At the r²SCAN level, a crystal of GaN with magnesium doping of 10^17.8 per cm³, thermally annealed at 1100 °C following 1300 °C growth at anion share 1 under hydrogen at 10^0 bar (remark: hydrogen from H2 or its compound with the anion, whichever gives it the lower chemical potential) shows a Fermi level at 300 K of 0.180 eV and an acceptor level of 0.218 eV.

According to r²SCAN, a crystal of AlN with magnesium doping of 10^16 per cm³, thermally annealed at 800 °C following 1100 °C growth at anion share 0.8 under hydrogen at 10^−1 bar (remark: hydrogen from H2 or its compound with the anion, whichever gives it the lower chemical potential) has a Fermi level at 300 K of 0.282 eV and a supersaturation of -1.10 eV.

According to r²SCAN, a crystal of ZnO grown under hydrogen at 10^0 bar, anion share 1 and a temperature of 800 °C, with lithium doping of 10^15 per cm³ (remark: hydrogen from H2 or its compound with the anion, whichever gives it the lower chemical potential) has a Fermi level at 300 K of 0.291 eV, an acceptor level of 0.234 eV, a log10 of the solubility per cm³ of 20.65 and a supersaturation of -1.77 eV.